Calculated properties

compound; symmetry; system; functional; remark; result
electron-impact cracking of SiFBr3 gas to SiFBr2⁺ + Br + 2e⁻; -; -; ωB97M-V//ωB97X-D3(BJ); not checked against measurements; thermochemical threshold energy at 0 K 11.75 eV
a-InGaZnO4 (low density, 5.53 g/cc); -; "Zn atom (with a share of the trapped electrons; neighbours O at 1.96, 2.09 and 2.34 Å; nearest metal Zn at 2.49 Å; 2.47 Å from the defect) at interstitial H (charge -1; as a hydroxyl; nearest metals Ga at 2.4 Å, Zn at 2.5 Å, Zn at 2.5 Å, Zn at 2.9 Å and Ga at 3.1 Å)"; LAK ΔSCF on r2SCAN geometries; "not checked against measurements; a learned potential made the glass; it may ionize in a larger cell; metals trap two of the electrons, and in HSE06 such forms are almost never as stable as charge +1; includes a lasting rearrangement of the glass; without the cell's charged background, about 0.2 eV higher per unit of positive charge"; core-level Zn 2p binding-energy shift (relative to its element's mean in the defect-free film) -0.22 eV
diamond-cubic Ge; Fd-3m; interstitial O next to interstitial O, in its lowest form at each charge; HSE; -; "change in formation energy at a hydrostatic volume change of -1.5% (charge 0) 152 meV; change in formation energy at a hydrostatic volume change of +1.5% (charge 0) -149 meV; change in formation energy at -2% biaxial strain in the (001) plane in the most favourable orientation (charge 0) 255 meV; change in formation energy at +2% biaxial strain in the (001) plane in the most favourable orientation (charge 0) -264 meV; change in formation energy at -1% strain under uniaxial stress along [110] in the most favourable orientation (charge 0) 15 meV; change in formation energy at +1% strain under uniaxial stress along [110] in the most favourable orientation (charge 0) -114 meV"
Al3Nb; I4/mmm, No. 139; atomic site-swapping disorder, D0₂₂ structure, long-range order parameter S = 0.75, with 1 for perfect order and 0 for a random alloy; GGA-PBEsol; -; "density of states at the Fermi level 0.37 states/(eV atom); energy above the perfect crystal 0.161 eV/atom"